| crystal | space group | case | functional | remark | substitution energy E_sub [eV] |
|---|---|---|---|---|---|
| chalcopyrite N₂SnZn | I-42d | arsenic at the nitrogen position (As_N), 1 out of 16 | HSE06 hybrid DFT | doubtful: it includes the strain energy of another functional's geometry | 1.39 |
| S₂Sn | - | antimony at the sulfur position (Sb_S) in a sheet, 1 out of 24 | DFT (PBEsol) | - | 2.31 |